r²SCAN + spin-orbit coupling run on Y2CrN4 [No. 11] finished: intrinsic thermopower at 900 K = -26 uV/K
r²SCAN + spin-orbit coupling run on InSnSe3 [No. 2] (remark: The undoped crystal's own electrons and holes change the coefficient by 10 μV/K or more up to 10²¹ per cm³ at 300 K, up to 10²¹ at 600 K and up to 10²¹ at 900 K, and the second set's often at heavier doping and lower temperature too. Those values, of which some even have their sign reversed, hang on the overlap, and on giving electrons and holes the same relaxation time. r2SCAN can close a real gap. HSE06 gives these bands no gap) finished: undoped Seebeck coefficient along the best-conducting direction at 300 K = -2 uV/K, undoped Seebeck coefficient along the best-conducting direction at 600 K = -3 uV/K, undoped Seebeck coefficient along the best-conducting direction at 900 K = -5 uV/K, Seebeck coefficient S of the undoped material at 300 K along the axis of second-highest conductivity = 6 uV/K, Seebeck coefficient S of the undoped material at 600 K along the axis of second-highest conductivity = 12 uV/K, Seebeck coefficient S of the undoped material at 900 K along the axis of second-highest conductivity = 20 uV/K
r²SCAN + spin-orbit coupling run on LiBeSb [No. 186] (remark: The undoped crystal's own electrons and holes change the coefficient by 10 μV/K or more up to 10¹⁸ per cm³ at 900 K, and the second set's often at heavier doping and lower temperature too. Those values hang on the gap, and on giving electrons and holes the same relaxation time. r2SCAN usually makes a gap too narrow. HSE06 gives these bands a gap of 1.12 eV) finished: undoped thermopower at 600 K with ∇T along a = -343 uV/K, undoped thermopower at 900 K with ∇T along a = -251 uV/K, Seebeck tensor component Scc at 600 K without doping = 662 uV/K, Seebeck tensor component Scc at 900 K without doping = 428 uV/K
r²SCAN + spin-orbit coupling run on orthorhombic strontium plumbate [No. 62] (remark: The undoped crystal's own electrons and holes change the coefficient by 10 μV/K or more up to 10¹⁹ per cm³ at 900 K, and the second set's often at heavier doping and lower temperature too. Those values hang on the gap, and on giving electrons and holes the same relaxation time. r2SCAN usually makes a gap too narrow. HSE06 gives these bands a gap of 1.36 eV) finished: intrinsic thermopower at 600 K = -344 uV/K, intrinsic thermopower at 900 K = -316 uV/K
r²SCAN + spin-orbit coupling run on Cu3TaTe2Se2 [No. 35] finished: undoped thermopower at 900 K with ∇T along a = 264 uV/K, intrinsic b-axis thermopower at 900 K = 248 uV/K, Seebeck tensor component Scc at 900 K without doping = 187 uV/K
HSE06 + spin-orbit coupling run on BaPdS2 [No. 63] finished: intrinsic thermopower at 600 K = -503 uV/K, intrinsic thermopower at 900 K = -366 uV/K
HSE06 + spin-orbit coupling run on β-silver bismuth selenide finished: intrinsic thermopower at 300 K = 108 uV/K, intrinsic thermopower at 600 K = 119 uV/K, intrinsic thermopower at 900 K = 125 uV/K
r²SCAN + spin-orbit coupling run on β-disodium disulfide [No. 194] finished: intrinsic thermopower at 900 K = -458 uV/K
r²SCAN + spin-orbit coupling run on Cu2HgSnTe4 [I-42m] (remark: The undoped crystal's own electrons and holes change the coefficient by 10 μV/K or more up to 10²⁰ per cm³ at 300 K, up to 10²⁰ at 600 K and up to 10²⁰ at 900 K, and the second set's often at heavier doping and lower temperature too. Those values, of which some even have their sign reversed, hang on the overlap, and on giving electrons and holes the same relaxation time. r2SCAN can close a real gap. HSE06 gives these bands a gap of 0.19 eV) finished: intrinsic thermopower at 300 K = -7 uV/K, intrinsic thermopower at 600 K = -19 uV/K, intrinsic thermopower at 900 K = -24 uV/K